Formula; System; Theory; Remark; Zr 3d5/2 CLS relative to the substrate component [eV]; Zr 3d5/2 XPS shift due to initial-state effects, measured from the substrate's own peak [eV]; ΔBE_final(Zr 3d5/2) vs. substrate peak [eV]
clean m-ZrO₂(1̄11); "surface Zr atom (bonded to 6 O, and to Cl of the adsorbate; 1.3 Å below the adsorbate-free surface's top heavy atom; one of 4 alike) beside reacted GeCl4 (split into Cl3Ge (on O and Zr) and Cl (on Zr)), coverage 0.75 per nm²"; r2SCAN ΔSCF on r2SCAN+rVV10 geometries; "its lab check passed, but had no case like this; other products may be lower; less sure for a transition metal in a compound"; 0.06; 0.07; -0.01